RaHfS$_{3}$ in No. 6, neutral Hf$_{i}$ defect, calculated in a cell of 30 atoms; DD-RSH-CAM (remark: doubtful: the moment doesn't fit the electron count, so bands are partly filled on this k-mesh); calculated largest E$_{g}$ near the Fermi energy 0.445 eV; calculated E$_{gap}$ (HOMO-LUMO) 0.000 eV; total magnetization of the cell 1 μB; largest local magnetic moment (spin contribution) 0.433 μB
Sc3InHf2N6 in Pm, neutral B interstitial, 24-atom cell; DFT-HSE06; DOS within ~0.4 eV of E$_{F}$ 0.143 states/eV per atom
TiCu2F8 in P-3m1; BLYP (remark: doubtful); volume per atom 13 Å^3/atom
CaCoNiSi2 in I-4m2, (100) surface, 3.9 Å film; rMS-RPBEl (remark: doubtful); DOS within ~0.2 eV of E$_{F}$ 0.642 states/eV per atom
AlB$_{4}$N$_{5}$ in No. 82; DSH; calculated largest E$_{g}$ near the Fermi energy 6.009 eV; calculated E$_{gap}$ (HOMO-LUMO) 6.009 eV
ScCu6Si2 in P4/mmm; DFT-PBEsol; DOS within ~0.4 eV of E$_{F}$ 0.345 states/eV per atom
Ni2AuIn in P4/mmm, neutral Ni vacancy, 32-atom cell; DFT-HSE06 (remark: doubtful: the average over energy may be far from the value at the Fermi level itself, and can even change the other way); DOS within ~0.4 eV of E$_{F}$ 0.275 states/eV per atom
LiNbOsSn (110) surface in No. 216, t$_{film}$ = 13.4 Å; DFT-r2SCAN; surface energy 2.1 J m⁻²
Pd$_{7}$Cu$_{5}$ (100) surface in No. 12, t$_{film}$ = 3.6 Å; DFT-HSE06 (remark: doubtful: it includes the strain energy of another functional's geometry); surface energy 1.6 J m⁻²
HfTiTe$_{4}$ (110) surface in No. 74, t$_{film}$ = 11.0 Å; DFT-r2SCAN; ionization energy 5.2 eV
In$_{8}$AlGaP$_{6}$Sb$_{4}$ in No. 5; DFT-HSE06; mean Al–neighbor distance (4 nearest neighbors) 2.554 angstrom; mean Ga–neighbor distance (4 nearest neighbors) 2.559 angstrom
HfTi$_{3}$C$_{2}$N$_{2}$ in No. 166, neutral Hf$_{Ti}$ defect (next to 3 C and 3 N), calculated in a cell of 32 atoms; DFT-r2SCAN; average outward displacement of the defect's nearest neighbors 0.045 angstrom; maximum change in position of a host atom 0.047 angstrom
Sr$_{2}$Ni$_{3}$, (110) thin film, roughly 9 Å in thickness, outermost Sr sites occupied by La; DFT-PBEsol; E$_{vac}$ − E$_{F}$ 3.1 eV
HfNb$_{2}$Ge (001) surface in No. 63, t$_{film}$ = 8.1 Å; DFT-PBEsol; surface energy 2.4 J m⁻²
K$_{2}$AuAsS$_{4}$ in No. 11; HSEsol; calculated largest E$_{g}$ near the Fermi energy 1.832 eV; calculated E$_{gap}$ (HOMO-LUMO) 1.832 eV
BaSrRhGe (11$\bar{2}$0) surface in No. 160, t$_{film}$ = 8.6 Å; DFT-r2SCAN; avg. NN distance r$_{NN}$ 2.730 angstrom; vertical distance between the film's topmost and bottommost nuclei 7.132 angstrom; shortest interatomic distance 2.383 angstrom
VNi14Ge in P4/mmm, neutral Ni vacancy (site 3 of 5), 32-atom cell; optB88-vdW; DOS within ~0.4 eV of E$_{F}$ 1.408 states/eV per atom; spin polarization near the Fermi level -31.18 %; total magnetization of the cell 7.838 μB; largest local magnetic moment (spin contribution) 0.599 μB
La$_{4}$CoCl$_{5}$ in No. 12; DFT-r2SCAN; unit cell dimension a 17.50 angstrom; lattice parameter b 4.462 angstrom; length of lattice vector c 8.562 angstrom
Sn6Ge9Si in Cm, neutral Sn vacancy (site 6 of 6), 32-atom cell, from the pure elements; SevenNet-0 (machine-learned potential) (remark: doubtful: a label or description may not fit the structure that was computed); defect formation enthalpy ΔH$_{f}$ 0.7 eV
La$_{3}$Pd$_{4}$Ge$_{4}$ in No. 12, Ga$_{Ge}$ defect (5-fold site), 1 of 12 replaced; r2SCAN+SOC; DOS within ~0.4 eV of E$_{F}$ 0.606 states/eV per atom
Mg$_{7}$ZnSeTe$_{7}$ in No. 25; optPBE-vdW; volume per atom 33 Å^3/atom
Ca$_{2}$RhAl$_{3}$ (10$\bar{1}$0) surface in No. 194, t$_{film}$ = 14.4 Å; DFT-HSE06; calculated bandgap energy 0.0 eV
stannite copper cadmium tin sulfide in No. 121, I$_{S}$ defect, 1 of 16 replaced; DFT-r2SCAN (remark: doubtful); volume change per atom 3.601 %
Ge$_{2}$N$_{2}$O in No. 8, As$_{Ge}$ defect, 1 of 12 replaced; r2SCAN+D3(BJ)-ATM; total magnetization of the cell 1 μB; largest local magnetic moment (spin contribution) 0.236 μB
Mg6RhBi2 in P-62m, (10-10) surface, 21.1 Å film; optB88-vdW; E$_{vac}$ − E$_{F}$ 3.6 eV
CaMg3 in P63/mmc; DFT-HSE06 (remark: doubtful: it includes the strain energy of another functional's geometry); E$_{form}$ 0.0 eV atom⁻¹
Ba$_{4}$PbSeI$_{2}$ in No. 10, S$_{I}$ defect (site 1 of 2), 1 of 8 replaced; mBEEF (remark: doubtful: it includes the strain energy of another functional's geometry); substitutional energy -0.4 eV
Ag$_{5}$Al$_{6}$ (001) surface in No. 12, t$_{film}$ = 13.3 Å; DFT-HSE06; calculated bandgap energy 0.0 eV
La3Ag3In in P-1; DFT-PBEsol (remark: doubtful: it relaxed to a cell whose proportions differ from the given one's by over 8%); softest optical mode frequency at q = 0 (negative if unstable) 23.70 cm-1
CrNi$_{5}$P in No. 123, As$_{P}$ defect, 1 of 4 replaced; DFT-r2SCAN; unit cell dimension a 3.584 angstrom; length of lattice vector c 6.256 angstrom; ⟨d⟩ from the doped site to its 8 NNs 2.288 angstrom; volume change per atom 1.481 %
Mn3Co8Si5 in Pm-3m, Re substituting for Mn, 1 in 6; DFT-r2SCAN; substitutional energy 1.8 eV
Pt$_{5}$SSe$_{8}$Te in No. 156, neutral V$_{Se}$ defect (site 8 of 8), calculated in a cell of 45 atoms; rev-vdW-DF2; DOS within ~0.4 eV of E$_{F}$ 0.269 states/eV per atom